Computed values

[harmonic transition-state theory on optB88-vdW//rev-vdW-DF2] splitting of surface-bound N2H4 into surface-bound NH2NH and H on the molybdenum (110) surface already carrying 1.7 cyclopentadienyl ligands per square nanometer, simulation cell of 1.75 nm² in the surface plane (remark: the same calculation in rev-vdW-DF2 missed its lab check on clean surfaces' barriers; any barrier to entering the layer is left out): log10 of the reaction probability per collision from the gas (300 °C, if the layer doesn't block it) = 0.0
[harmonic transition-state theory on rev-vdW-DF2] surface reaction HCOOH_ads → CHOH_ads + O_ads on Ru(0001) with 9.8 × 10¹⁴ cm⁻² of preadsorbed CO, simulation cell of 1.02 nm² in the surface plane (remark: this method missed its lab check on clean surfaces' barriers; any barrier to entering the layer is left out): log10 of the reaction probability per collision from the gas (300 °C, if the layer doesn't block it) = -7.6
[harmonic transition-state theory on r2SCAN+rVV10//rev-vdW-DF2] the reaction C2H4* → CH2CH* + H* on Rh(111) precovered with 6.0 CH3C per nm², 1.01 nm² cell (remark: the same calculation in rev-vdW-DF2 missed its lab check on clean surfaces' barriers; any barrier to entering the layer is left out; the slab's lower magnetic state isn't used): log10 of the reaction probability per collision from the gas (300 °C, if the layer doesn't block it) = 0.0
[harmonic transition-state theory on RPBE//rev-vdW-DF2] MoSi2(112) surface reaction SiH2I2* → SiHI2* + H* (tetragonal structure, Si-terminated slab, 16.9 at./nm² of preadsorbed Si), simulation cell of 1.24 nm² in the surface plane (remark: the layer has a lower arrangement that the search missed; the surface itself rearranges; counts from the reactant's rearranged layer; a lower path, on which other bonds change too, may exist): log10 of the reaction probability per collision from the gas (300 °C) = -10.1
[harmonic transition-state theory on optB88-vdW//rev-vdW-DF2] the reaction AlH2(Me-amd)* → AlH(Me-amd)* + H* on Al/Ir-terminated IrAl(110), Me-amd: N,N'-dimethylacetamidinate (remark: the same calculation in rev-vdW-DF2 missed its lab check on barriers): log10 of the reaction probability per collision from the gas (300 °C) = 0.0
[harmonic transition-state theory on RPBE//rev-vdW-DF2] reaction Cu(dmap)2* → Cu(CH3N(CH3)CH2C(CH3)O)(dmap)* + H* on Al-terminated θ-CuAl2(001) precovered with 3.8 CH3 per nm², 1.83 nm² cell, dmap: 1-dimethylamino-2-propoxide (remark: the barrier may be too high, as the path starts above the reactants' lowest state; the surface itself rearranges; the layer rearranges into a higher form than its reference, and a lower one may exist; the search may have missed a lower arrangement of the layer; may be too fast, as any rise to the separated fragments isn't counted): log10 of the reaction probability per collision from the gas (300 °C, if the layer doesn't block it) = -6.5